Computed values

Ag2GeMgSe2Te2 (C2, #5), cell parameters taken from Ag2CdGeSe2Te2 by GW (G0W0@r2SCAN) => calculated direct gap Eg,dir 1.021 eV